{"compound": "GeSi2N4", "space_group": "P21/m", "system": "(010) surface, 7.4 Å film", "method": "HSE06@PBE", "CBM depth below vacuum [eV]": 4.5}
{"compound": "triclinic Al2GaInN4", "space_group": "P1", "method": "GGA-PBE", "mean atomic volume [Å^3/atom]": 12}